{"compound": "Ag self-diffusion in the Σ5 (210)[001] symmetric tilt GB of fcc Ag", "method": "RPBE", "remark": "the same calculation in r2SCAN missed its lab check", "formation energy of the Ag vacancy [eV]": 0.16, "formation energy of the Ag self-interstitial [eV]": 0.28}